With rev-vdW-DF2, we obtain for one Sn atom filling a monovacancy 4.6 Å beneath the Mo(100) surface a height of Sn relative to the top atomic plane of the clean surface of -4.57 Å, a displacement Δr of Sn from its nominal lattice site of 0.02 Å, a shortest Sn–Mo distance of 2.79 Å, a Sn Bader charge of -0.17 e and a maximal displacement magnitude among host atoms of 0.10 Å.
With rev-vdW-DF2, we obtain for Sn in place of one Ni atom 3.3 Å below the Ni/Si-terminated NiSi(010) surface (axes b < a < c) (remark: metastable, as a structure with a displaced host atom lies over 1 eV lower) a height of Sn relative to the top atomic plane of the clean surface of -3.13 Å, a displacement Δr of Sn from its nominal lattice site of 0.20 Å, a shortest Sn–Si distance of 2.55 Å, a shortest Sn–Ni distance of 2.61 Å, a Sn Bader charge of 0.30 e and a maximal displacement magnitude among host atoms of 0.52 Å.
Calculations on Sn in place of one Si atom 1.5 Å below the Si-terminated IrSi(011) surface (axes b < a < c) with rev-vdW-DF2 (remark: metastable, as the impurity lies lower away from the site) yield a height of Sn relative to the top atomic plane of the clean surface of -1.58 Å, a displacement Δr of Sn from its nominal lattice site of 0.28 Å, a shortest Sn–Ir distance of 2.60 Å, a shortest Sn–Si distance of 2.75 Å, a Sn Bader charge of 0.83 e and a maximal displacement magnitude among host atoms of 0.42 Å.
Calculations on Sn in place of one W atom in the top plane of the W(110) surface with rev-vdW-DF2 yield a height of Sn relative to the top atomic plane of the clean surface of 0.64 Å, a displacement Δr of Sn from its nominal lattice site of 0.64 Å, a shortest Sn–W distance of 2.88 Å, a Sn Bader charge of -0.12 e and a maximal displacement magnitude among host atoms of 0.07 Å.
With rev-vdW-DF2, we obtain for substitutional Sn at a top-layer Al site of the Al-terminated Al3Ta(110) surface a height of Sn relative to the top atomic plane of the clean surface of 0.39 Å, a displacement Δr of Sn from its nominal lattice site of 0.39 Å, a shortest Sn–Al distance of 2.79 Å, a shortest Sn–Ta distance of 3.06 Å, a Sn Bader charge of -0.75 e and a maximal displacement magnitude among host atoms of 0.08 Å.
With rev-vdW-DF2, we obtain for one Sn atom filling a monovacancy 3.7 Å beneath the Rh(100) surface a height of Sn relative to the top atomic plane of the clean surface of -3.71 Å, a displacement Δr of Sn from its nominal lattice site of 0.02 Å, a shortest Sn–Rh distance of 2.74 Å, a Sn Bader charge of 0.82 e and a maximal displacement magnitude among host atoms of 0.09 Å.
With rev-vdW-DF2, we obtain for the Si-terminated (112) slab of tetragonal WSi2 with Sn substituted at one Si site 4.4 Å below the surface a height of Sn relative to the top atomic plane of the clean surface of -4.33 Å, a displacement Δr of Sn from its nominal lattice site of 0.09 Å, a shortest Sn–W distance of 2.67 Å, a shortest Sn–Si distance of 2.69 Å, a Sn Bader charge of 0.21 e and a maximal displacement magnitude among host atoms of 0.21 Å.
Calculations on Sn in place of one Si atom 3.0 Å below the Si-terminated NiSi2(111) surface with rev-vdW-DF2 yield a height of Sn relative to the top atomic plane of the clean surface of -2.93 Å, a displacement Δr of Sn from its nominal lattice site of 0.11 Å, a shortest Sn–Ni distance of 2.47 Å, a shortest Sn–Si distance of 2.78 Å, a Sn Bader charge of 0.54 e and a maximal displacement magnitude among host atoms of 0.28 Å.
Calculations on Sn in place of one Ni atom 4.2 Å below the Al/Ni-terminated NiAl(110) surface with rev-vdW-DF2 yield a height of Sn relative to the top atomic plane of the clean surface of -4.02 Å, a displacement Δr of Sn from its nominal lattice site of 0.13 Å, a shortest Sn–Al distance of 2.65 Å, a shortest Sn–Ni distance of 2.76 Å, a Sn Bader charge of -1.06 e and a maximal displacement magnitude among host atoms of 0.34 Å.
Calculations on a substitutional Sn atom in the top layer of Ir(111) with rev-vdW-DF2 yield a height of Sn relative to the top atomic plane of the clean surface of 0.50 Å, a displacement Δr of Sn from its nominal lattice site of 0.50 Å, a shortest Sn–Ir distance of 2.83 Å, a Sn Bader charge of 0.74 e and a maximal displacement magnitude among host atoms of 0.05 Å.
With rev-vdW-DF2, we obtain for the Sn_Co defect 0.1 Å beneath the Co/Si-terminated (100) surface of CoSi (tin relaxes away from the ideal site) (remark: metastable, as the impurity lies lower away from the site) a height of Sn relative to the top atomic plane of the clean surface of 1.10 Å, a displacement Δr of Sn from its nominal lattice site of 1.20 Å, a shortest Sn–Si distance of 2.69 Å, a shortest Sn–Co distance of 3.00 Å, a Sn Bader charge of 0.36 e and a maximal displacement magnitude among host atoms of 0.17 Å.
Calculations on Sn_Al in Al3Ti(110) (Al termination, depth 1.1 Å) with rev-vdW-DF2 yield a height of Sn relative to the top atomic plane of the clean surface of -0.85 Å, a displacement Δr of Sn from its nominal lattice site of 0.26 Å, a shortest Sn–Ti distance of 2.73 Å, a shortest Sn–Al distance of 2.83 Å, a Sn Bader charge of -1.05 e and a maximal displacement magnitude among host atoms of 0.16 Å.
Calculations on Sn_Si in CoSi2(111) (Si termination, depth 6.1 Å) with rev-vdW-DF2 yield a height of Sn relative to the top atomic plane of the clean surface of -6.01 Å, a displacement Δr of Sn from its nominal lattice site of 0.09 Å, a shortest Sn–Co distance of 2.43 Å, a shortest Sn–Si distance of 2.74 Å, a Sn Bader charge of 0.52 e and a maximal displacement magnitude among host atoms of 0.23 Å.